{"formula": "tetragonal HgK₂Te₂", "sg": "I4/mmm", "xc": "r²SCAN+rVV10", "density [g/cc]": 3.98, "ΔE vs. competing phases [meV/atom]": 67, "crystal binding energy relative to isolated atoms [eV per atom]": 2.34}
{"formula": "hexagonal IIrLa₂Os", "sg": "P-6m2", "xc": "r²SCAN+rVV10", "density [g/cc]": 9.09, "ΔE vs. competing phases [meV/atom]": 131, "crystal binding energy relative to isolated atoms [eV per atom]": 6.08, "density of states at the Fermi level [per eV per atom]": 0.75}
{"formula": "AcOCl", "sg": "P4/nmm", "xc": "GGA-PBEsol", "density [g/cc]": 7.41, "observed": "density = 7.23 g/cm³ (PbFCl type, X-ray density from lattice constants, X-ray diffraction)"}
{"formula": "orthorhombic AuSi", "sg": "Cmcm", "xc": "r²SCAN", "density [g/cc]": 10.42, "crystal binding energy relative to isolated atoms [eV per atom]": 3.82, "density of states at the Fermi level [per eV per atom]": 0.293}
{"formula": "rhombohedral HgO₆Se₂Tl₂", "sg": "R-3m", "xc": "r²SCAN", "density [g/cc]": 7.48, "ΔE vs. competing phases [meV/atom]": 3, "crystal binding energy relative to isolated atoms [eV per atom]": 3.24}
{"formula": "BaPbTi2O6", "sg": "I4mm", "case": "no spin", "xc": "r²SCAN", "density [g/cc]": 6.84, "crystal binding energy relative to isolated atoms [eV per atom]": 6.10}
{"formula": "TaMoS4", "sg": "P-6m2", "xc": "r²SCAN", "density [g/cc]": 5.68, "ΔE vs. competing phases [meV/atom]": 19, "crystal binding energy relative to isolated atoms [eV per atom]": 5.30, "density of states at the Fermi level [per eV per atom]": 0.31}
{"formula": "rhombohedral Bi₂Po₂Te", "sg": "R-3m", "xc": "optB86b-vdW", "density [g/cc]": 8.20}
{"formula": "cubic LiPt₂Sc", "sg": "Fm-3m", "xc": "r²SCAN", "density [g/cc]": 11.83, "ΔE vs. competing phases [meV/atom]": 36, "crystal binding energy relative to isolated atoms [eV per atom]": 5.26, "density of states at the Fermi level [per eV per atom]": 0.38}
{"formula": "tetragonal Bi₂SrZn", "sg": "I4/mmm", "xc": "r²SCAN+rVV10", "density [g/cc]": 8.10, "ΔE vs. competing phases [meV/atom]": 18, "crystal binding energy relative to isolated atoms [eV per atom]": 2.72, "density of states at the Fermi level [per eV per atom]": 0.16}
{"formula": "trigonal Ba₃H₁₂Ir₂", "sg": "P-3m1", "xc": "r²SCAN", "density [g/cc]": 5.81, "ΔE vs. competing phases [meV/atom]": -71, "crystal binding energy relative to isolated atoms [eV per atom]": 3.52}
{"formula": "monoclinic C₂InNaO₆", "sg": "P2₁/c", "xc": "r²SCAN", "density [g/cc]": 3.76, "ΔE vs. competing phases [meV/atom]": 38, "crystal binding energy relative to isolated atoms [eV per atom]": 5.28}